formula & space group & case & functional & remark & result \\
\hline
monoclinic hafnium oxide & - & Ba-Ca pair (Ba$_\text{Hf}$–Ca$_\text{Hf}$) & DFT-HSE06 & the host may rearrange around Ba_Hf–Ca_Hf(+1); a lower state of Ba_Hf–Ca_Hf(+1) may be missing; the host may rearrange around Ba_Hf(+1); a lower state of Ba_Hf(+1) may be missing; the host may rearrange around Ca_Hf(0) & complex binding energy for Fermi level at the host's own trapped hole's level (isolated defects minus complex) 1.82 eV \\
monoclinic gallium oxide & - & C-Zr pair (C$_\text{O}$–Zr$_\text{Ga}$) & DFT-HSE06 & C_O–Zr_Ga(+4) has rearranged away from the named sites; C_O–Zr_Ga(+4) may not be converged & complex binding energy for C$_\text{O}^{3+}$ + Zr$_\text{Ga}^{+}$ ⇌ (C$_\text{O}$–Zr$_\text{Ga}$)$^{4+}$ (isolated defects minus complex) -1.02 eV \\
magnesium oxide & Fm$\bar{3}$m & Al-B pair (Al$_\text{Mg}$–B$_\text{Mg}$) & DFT-HSE06 & Al_Mg–B_Mg can rearrange into a lower defect & complex binding energy for E$_F$ at the VBM (isolated defects minus complex) -0.01 eV; complex binding energy for E$_F$ at midgap (isolated defects minus complex) -0.01 eV; complex binding energy for neutral pair from neutral constituents (isolated defects minus complex) 1.02 eV \\
4H-silicon carbide & - & Cl-Mg pair (Cl$_\text{C}$–Mg$_\text{Si}$) & DFT-r2SCAN & - & complex binding energy for Cl$_\text{C}^{3+}$ + Mg$_\text{Si}^{2-}$ ⇌ (Cl$_\text{C}$–Mg$_\text{Si}$)$^{+}$ (isolated defects minus complex) 3.77 eV; complex binding energy for Cl$_\text{C}^{2+}$ + Mg$_\text{Si}^{2-}$ ⇌ (Cl$_\text{C}$–Mg$_\text{Si}$)$^{0}$ (isolated defects minus complex) 3.11 eV; complex binding energy for Cl$_\text{C}^{+}$ + Mg$_\text{Si}^{2-}$ ⇌ (Cl$_\text{C}$–Mg$_\text{Si}$)$^{-}$ (isolated defects minus complex) 2.48 eV \\
α-quartz silica & P3$_2$21 & Sn-Sn pair (Sn$_\text{Si}$–Sn$_\text{Si}$) & PBE0 & - & complex binding energy for Sn$_\text{Si}^{0}$ + Sn$_\text{Si}^{0}$ ⇌ (Sn$_\text{Si}$–Sn$_\text{Si}$)$^{0}$ (isolated defects minus complex) -0.19 eV \\
corundum (alumina) & - & N-Si pair (N$_\text{O}$–Si$_\text{Al}$) & DFT-HSE06 & N_O–Si_Al(+4) may not be converged; N_O(+4) may not be converged & complex binding energy for E$_F$ at the VBM (isolated defects minus complex) -1.21 eV \\
HZO & Pc & Ga-Sc pair (Ga$_\text{Hf}$–Sc$_\text{Hf}$), chemically ordered alloy & DFT-r2SCAN & - & complex binding energy for Ga$_\text{Hf}^{-}$ + Sc$_\text{Hf}^{-}$ ⇌ (Ga$_\text{Hf}$–Sc$_\text{Hf}$)$^{2-}$ (isolated defects minus complex) -0.12 eV \\
diamond cubic silicon & - & C-C pair (C$_\text{Si}$–C$_\text{Si}$) & DFT-r2SCAN & - & complex binding energy for C$_\text{Si}^{0}$ + C$_\text{Si}^{0}$ ⇌ (C$_\text{Si}$–C$_\text{Si}$)$^{0}$ (isolated defects minus complex) -1.26 eV \\
wurtzite gallium nitride & - & C-Ge pair (C$_\text{Ga}$–Ge$_\text{Ga}$) & DFT-HSE06 & - & complex binding energy for E$_F$ at the VBM (isolated defects minus complex) -0.35 eV; complex binding energy for E$_F$ at midgap (isolated defects minus complex) -0.19 eV; complex binding energy for E$_F$ at the CBM (isolated defects minus complex) 0.41 eV; complex binding energy for neutral pair from neutral constituents (isolated defects minus complex) 0.41 eV \\
zinc-blende GaP & F-43m & Mg on Ga's site next to O on P's site & DFT-r2SCAN & - & complex binding energy for Mg$_\text{Ga}^{-}$ + O$_\text{P}^{+}$ ⇌ (Mg$_\text{Ga}$–O$_\text{P}$)$^{0}$ (isolated defects minus complex) 1.40 eV; complex binding energy for Mg$_\text{Ga}^{-}$ + O$_\text{P}^{0}$ ⇌ (Mg$_\text{Ga}$–O$_\text{P}$)$^{-}$ (isolated defects minus complex) 1.10 eV; complex binding energy for Mg$_\text{Ga}^{-}$ + O$_\text{P}^{-}$ ⇌ (Mg$_\text{Ga}$–O$_\text{P}$)$^{2-}$ (isolated defects minus complex) 0.75 eV \\
sphalerite zinc selenide & - & Al-vacancy pair (Al$_\text{Zn}$–V$_\text{Se}$) & DFT-HSE06 & the host may rearrange around Al_Zn–v_Se(0) & complex binding energy for neutral pair from neutral constituents (isolated defects minus complex) 0.14 eV \\
CuAu-I ordered InGaAs2 & P-4m2 & Te on As's site next to a vacancy of As, an ordered alloy & DFT-r2SCAN & - & complex binding energy for Te$_\text{As}^{+}$ + V$_\text{As}^{+}$ ⇌ (Te$_\text{As}$–V$_\text{As}$)$^{2+}$ (isolated defects minus complex) 0.00 eV \\